hexagonal intermetallic YPdGa (P-62m, #189)
functional: PET-MAD-S 1.6 (machine-learned potential)
remark: without LO-TO splitting
highest-frequency Γ mode without LO–TO splitting: 190 cm-1

hexagonal strontium nickel copper phosphide Sr2NiCuP2 (P-6m2, #187)
functional: DFT-HSE06
remark: without LO-TO splitting
highest-frequency Γ mode without LO–TO splitting: 288 cm-1